organosilicate glass (SiCOH) with one methyl group to three Si (modelled as Si30C10O55H30), reaction Si-O + H2O → Si-OH + H-O of one molecule with one Si-O bond, at one 1.62 Å bond picked as typical, with the attacked Si bonded to 4 O, and the leaving O to 2 Si at an angle of 132° to the bond by transition-state theory on r2SCAN+rVV10 (remark: not checked against measurements; the glass is a bond-switching model; no tunnelling or back reaction) → log10 of the prefactor in s⁻¹ (including the zero-point term, 25 °C) 12.4, log10 of the rate constant in s⁻¹ (once the molecule is beside the bond, 400 °C) -2.6, log10 of the rate per bond in s⁻¹ (in equilibrium with the gas at 1 bar, 400 °C) -6.1, log10 of the prefactor in s⁻¹ (including the zero-point term, 400 °C) 11.8, log10 of the rate constant in s⁻¹ (once the molecule is beside the bond, 900 °C) 3.3, log10 of the rate per bond in s⁻¹ (in equilibrium with the gas at 1 bar, 900 °C) -1.3
non-crystalline InGaZnO₄ formed by cooling at 3 kelvin per picosecond, O atom (bonded to 1 In and 3 Zn; 3.98 Å from the defect) at interstitial H (charge -1; as a hydroxyl; nearest metals Ga at 2.4 Å, Zn at 2.5 Å, Zn at 2.9 Å, Zn at 2.9 Å and Ga at 3.1 Å) by LAK on r2SCAN geometries (remark: such values missed their lab check; a learned potential made the glass; metals trap two of the electrons, and in HSE06 such forms are almost never as stable as charge +1) → quadrupole coupling C_Q of ¹⁷O 2.10 MHz
CHC adlayer on the Si/Ti-terminated Ti₅Si₃(0001) surface, periodic surface cell of 1.44 square nanometres by RPBE//rev-vdW-DF2 (remark: not checked against measurements; its magnetic state may differ from rev-vdW-DF2's) → mean formation energy per adsorbate (4.2 per nm², against CH4(g) and H2(g)) 2.84 eV
amorphous Si₃N₄ with 4.3×10¹⁴ cm⁻² NH₂ and 4.3×10¹⁴ cm⁻² NH, reaction [C7H5O2]* + Ru(EtCp)2 → EtCp* + [C7H5O2]Ru(EtCp) (Ru(EtCp)2 = bis(ethylcyclopentadienyl)ruthenium) at a full inhibitor layer of benzoic acid (bound by PhCOOH + NH2* → C7H5O2* + NH3; 4.3 per nm²), less one molecule per cell,, 1.16 nm² periodic slab model by ωB97M-V//r2SCAN+rVV10 (remark: not checked against measurements; from a constrained structure, not a true saddle; its edge-sharing tetrahedra may be unusually reactive; one patch of a glass that a learned potential made; the slab has a lower form) → transition-state energy (relative to the separated reactants) 6.14 eV, activation barrier (from the adsorbed state) 7.15 eV